First-principles data

We ran PBEsol on Na3BrI2 (space group P1) (P1 order with 50% unlike pairs) (remark: doubtful) and found that its hole conductivity effective mass (directional harmonic mean) is 1.362 m0. We ran optB88-vdW on Ca1 O3 Zn2 (space group Immm, orthorhombic) and found that its calculated electronic band gap is 1.41 eV. When europium diselenide (EuSe2) (space group I4/mmm, tetragonal) is calculated with PBEsol+SOC, the calculated electronic band gap is 0.00 eV. We ran revTPSS on As1 Cs3 Cu1 Rb2 Sb1 (space group R3m, rhombohedral) and found that its average electron effective mass is 0.21 m0. When TaTi2Se4Te2 (space group P3m1) is calculated with SCAN+rVV10, the average volume per atom is 24.7 Å3/atom. When Ba2RuNbO6 (space group I4/mmm) is calculated with r2SCAN, the total magnetic moment per atom is 0.10 μ_B/atom. When Hf1 N1 Nb2 (space group P4/nmm, tetragonal) is calculated with PET-OMAD-S (machine-learned potential), the incompressibility is 181 GPa. We ran HSE06 on Ni2 O6 Sc1 Ta1 (space group R3, rhombohedral) and found that its calculated electronic band gap is 4.72 eV. We ran PBEsol+SOC on B1 N2 Sc1 (space group P3m1, trigonal) and found that its hole conductivity effective mass (directional harmonic mean) is 0.973 m0. When O4 W1 Y1 (space group Cmmm, orthorhombic) is calculated with r2SCAN, the incompressibility is 196 GPa. When Be5 Cd2 S7 (space group R3m, rhombohedral) is calculated with PET-OMat-S (machine-learned potential), the single-crystal elastic constant C44 is 33.91 GPa, the Poisson's ratio (Voigt–Reuss–Hill average) is 0.271, the polycrystalline longitudinal sound velocity is 6.151 km s⁻¹, the transverse wave speed c_T in a polycrystalline solid is 3.446 km s⁻¹ and the elastic-constant Debye temperature T_D is 440.8 K. We ran r2SCAN+rVV10 on 1T-TiSe2 (space group P-3m1) and found that its ΔH_f is -1.31 eV/atom. We ran HSE06 on C4 Si1 Ta2 Ti1 (space group P3m1, trigonal) (-2% isotropic strain within the (10-10) plane) and found that its average volume per atom is 12.5 Å3/atom. When Au4 Bi1 Sb1 Sn2 (space group Cccm, orthorhombic) is calculated with PET-MAD-S 1.6 (machine-learned potential), the ΔH_f is 0.01 eV/atom. When Ca1 S2 Sn1 (space group Imma, orthorhombic) is calculated with PBEsol, the ΔH_f is -1.31 eV/atom. When CoAg2Ni6Cu6 (space group Fmm2) (at 4 GPa) is calculated with PBEsol, the maximum first-shell bond length around silver is 2.681 Å and the relative volume change is -2.095 %.